Simulation summary

Within r2SCAN meta-GGA, the point defect He_i in SrNi7Al8 in R-3m is found to have a change of the cell's net moment with one He atom added of 0.00 μB.

In2Se5 in P2_12_12_1 was studied in r2SCAN+rVV10, where its bulk modulus equals 20 GPa.

Within r2SCAN meta-GGA, RhIrPt in P4/nmm is found to have a formation energy of -0.03 eV/atom.

Li2H3IO6 in P6_3 was studied in r2SCAN+rVV10, where its magnetic moment equals 0.00 μB/atom.

Ba4Nb3F23 in Cc was studied in HSE06 hybrid DFT, where its computed least direct gap equals 6.34 eV.

Within HSEsol, Tl2Mg12Zn12Te13Se13 in P1 is found to have a computed band gap of 1.55 eV.

Within r2SCAN+U, Ca2Cu6Pt7AuO24 in P-1 is found to have a shear modulus of 76 GPa and a Young's modulus of 205 GPa.

Within revTPSS, TiZnAl2 in P4/mmm is found to have a magnetic moment of 0.00 μB/atom.

Within r2SCAN meta-GGA, the (041) surface of Ba5NiCu4 in Cmcm (no spin) is found to have a work function of 2.40 eV.

Lu2TiO5 in Cmcm was studied in r2SCANh, where its formation energy equals -3.66 eV/atom.

Within r2SCAN+rVV10, GeTaSe2 in P-6m2 is found to have a volume of 21.8 Å³/atom.

VWC in Pna21 was studied in r2SCAN meta-GGA, where its bulk modulus equals 307 GPa.

Within r2SCAN meta-GGA, Ti3N2S in P6_3/mmc is found to have a magnetic moment of 0.00 μB/atom.

A-gadolinium oxide was studied in r2SCAN meta-GGA, where its magnetic moment equals 0.00 μB/atom.

Within HSE06 hybrid DFT, TlTaNb12O33 in Pmmm is found to have a computed band gap of 2.40 eV.

A (001) slab of CsLaOs4Si4 in P4/mmm was studied in DFT (PBEsol), where its surface energy equals 0.33 J/m2.

SrLu2Se4 in Pnma was studied in r2SCAN meta-GGA, where its volume equals 26.8 Å³/atom.

Within r2SCAN+rVV10, La2MgPd2 in P4/mbm is found to have a shear modulus of 23 GPa and a Young's modulus of 62 GPa.

RhSbS in P2_13 was studied in r2SCAN+rVV10, where its magnetic moment equals 0.00 μB/atom.

SrPdO3 in Pnma was studied in r2SCAN meta-GGA, where its formation energy equals -1.59 eV/atom.

rutile zinc fluoride was studied in an optimally tuned hybrid (PBE-based, with a spin-orbit correction), where its computed excess of the least direct gap over the band gap, by the optimally tuned hybrid equals 0.05 eV.

Mn5O6(TeO3)2 in P-1 was studied in r2SCAN+U+rVV10, where its exfoliation energy equals 42.4 meV/Å² and its exfoliation energy without the dispersion term equals 25.8 meV/Å².

Within r2SCAN meta-GGA, Hf3In2N2 in R-3m is found to have a cohesive energy of 5.89 eV/atom and a states at Fermi level of 0.564 per eV per atom.

Within DFT (PBEsol), HfTi2Nb2C4As in P6_3/mmc is found to have a volume of 12.0 Å³/atom.